Within transition-state theory on r2SCAN+rVV10, Mo(CO)6 adsorbed on fluorine-terminated TiN(111) with fluorine on every site that the next nitrogen layer would occupy (0.93 nm² cell, gas at 10 Pa) (remark: not checked against measurements) is found to have a log10(equilibrium coverage) of the molecularly adsorbed species at 250 °C, as a fraction of sites and with reactions neglected of -9.5. Tricarbonyl(1,3-cyclohexadiene)ruthenium adsorbed on a full inhibitor layer of acetic acid (bound by AcOH + NH2* → C2H3O2* + NH3; 4.3 per nm²), less one molecule per cell, on NH2/NH-terminated amorphous Si3N4 (4.3 NH2/nm², 4.3 NH/nm²) (1.16 nm² cell, gas at 10 Pa) was studied in transition-state theory on rev-vdW-DF2//r2SCAN+rVV10 (remark: not checked against measurements; one patch of a glass that a learned potential made; the slab has a lower form; with estimated vibrations), where its log10(equilibrium coverage) of the molecularly adsorbed species at 250 °C, as a fraction of sites and with reactions neglected equals -8.8. Tris(acetylacetonato)ruthenium adsorbed on a full inhibitor layer of bis(dimethylamino)dimethylsilane (bound by SiMe2(NMe2)2 + H* → SiC4H12N* + C2H7N; 2.1 per nm²) on amorphous SiO2 film surface with an areal OH density of 4.1/nm² (1.45 nm² cell, gas at 10 Pa) was studied in transition-state theory on r2SCAN+rVV10 (remark: not checked against measurements; crowded by its periodic images; one patch of a glass that a learned potential made; the slab has a lower form; with estimated vibrations), where its log10(equilibrium coverage) of the molecularly adsorbed species at 250 °C, as a fraction of sites and with reactions neglected equals -7.6. RuO4 adsorbed on a full inhibitor layer of aniline (bound by aniline → C6H6N* + ½ H2; 1.9 per nm²) on bare (0001) face of ruthenium (1.57 nm² cell, gas at 10 Pa) was studied in transition-state theory on rev-vdW-DF2//r2SCAN+rVV10 (remark: not checked against measurements; with estimated vibrations), where its log10(equilibrium coverage) of the molecularly adsorbed species at 250 °C, as a fraction of sites and with reactions neglected equals 0.0. Within transition-state theory on r2SCAN+rVV10, MoCl5 adsorbed on a full inhibitor layer of hexanethiol (bound by HexSH → C6H13* + S* + ½ H2; 2.6 per nm²), less one molecule per cell, on bare (110) face of molybdenum (1.54 nm² cell, gas at 10 Pa) (remark: not checked against measurements; with estimated vibrations) is found to have a log10(equilibrium coverage) of the molecularly adsorbed species at 400 °C, as a fraction of sites and with reactions neglected of 0.0. Within transition-state theory on r2SCAN+rVV10, (cyclopentadienyl)tris(dimethylamido)hafnium adsorbed on a full inhibitor layer of butanoic acid (bound by nPrCOOH + OH* → C4H7O2* + H2O; 5.0 per nm²), less one molecule per cell, on amorphous HfO2 film surface with an areal OH density of 6.7/nm² (1.19 nm² cell, gas at 10 Pa) (remark: not checked against measurements; one patch of a glass that a learned potential made; with estimated vibrations) is found to have a log10(equilibrium coverage) of the molecularly adsorbed species at 250 °C, as a fraction of sites and with reactions neglected of -6.7. MoO2Cl2 adsorbed on a full inhibitor layer of CF3C2H4SH (bound by CF3C2H4SH + OH* → C3H4SF3* + H2O; 2.7 per nm²) on amorphous Al2O3 film surface with an areal OH density of 7.2/nm² (1.11 nm² cell, gas at 10 Pa) was studied in transition-state theory on optB88-vdW//r2SCAN+rVV10 (remark: not checked against measurements; one patch of a glass that a learned potential made; the slab has a lower form; with estimated vibrations), where its log10(equilibrium coverage) of the molecularly adsorbed species at 400 °C, as a fraction of sites and with reactions neglected equals -3.5. Dicarbonyl(methylcyclopentadienyl)(nitrosyl)molybdenum adsorbed on a full inhibitor layer of butanethiol (bound by BuSH → C4H9* + S* + ½ H2; 2.7 per nm²) on bare W(110) (1.48 nm² cell, gas at 10 Pa) was studied in transition-state theory on r2SCAN+rVV10 (remark: not checked against measurements; with estimated vibrations), where its log10(equilibrium coverage) of the molecularly adsorbed species at 250 °C, as a fraction of sites and with reactions neglected equals -7.2.